Calculations on interstitial tantalum (Taᵢ) diffusion in hafnium diboride [P6/mmm, No. 191] with RPBE on r2SCAN geometries (remark: not checked against measurements) yield an energy of the true interstitial relative to the lowest-energy configuration, in which it occupies a host site of 0.00 eV. With HSE06 on r2SCAN geometries, we obtain for an O atom (bonded to 3 In and 1 Zn at 2.05 to 2.17 Å) in amorphous In-Zn-O with In:Zn = 2:1 (quenched, defect-free, sample ID 3) (remark: such values missed their lab check; a learned potential made the glass) a ¹⁷O C_Q of 1.90 MHz. Calculations on a defect pair of a boron substitutional on silicon and hydrogen at an interstitial site in hafnium silicate [I4₁/amd, No. 141] (charge -1, spin 1/2, about C1 symmetry, nucleus: O with 1 Si at 1.65 Å and 2 Hf at 2.08 to 2.26 Å, 2.79 Å from the atom with the most spin) with PBEsol on HSE06 geometries (remark: this charge is never the stable one) yield a ¹⁷O isotropic hyperfine coupling constant of -43.5 MHz, an A_dip(¹⁷O) (A∥ = A_iso + 2A_dip) of -6.63 MHz, an e²qQ/h for ¹⁷O of 2.70 MHz and a site spin magnetisation (Voronoi-cell integration) of 0.053 electrons. Calculations on one impact of a neutral 50 eV Ar atom on uncovered Ru(0001) substrate (incidence: normal, aim offset: 0.1 Å from the highest Ru, impact parameters: 0.10 Å (Ru, top) and 1.48 Å (Ru, 2.0 Å below top), slab: 0 K, frame: max. force on projectile) with RPBE on r2SCAN geometries (remark: not checked against measurements; one trajectory, not a mean) yield a potential energy relative to the slab at rest and the projectile at infinity of 37.68 eV.